DFT results

With PBEsol, we obtain for Pd4Mo4WV7 (space group I4mm, no. 107) an elastic-constant Debye temperature TD of 395.3 K. With PBEsol, we obtain for Zr5CaN6 (space group C2/m, no. 12) an elastic-constant Debye temperature TD of 717.0 K. With r2SCAN, we obtain for W3Si5Ge (space group C2, no. 5) an elastic-constant Debye temperature TD of 533.5 K. Calculations on ordered PdIn0.5Ga0.5 (space group P4/mmm, no. 123) with PBEsol yield an elastic-constant Debye temperature TD of 251.7 K.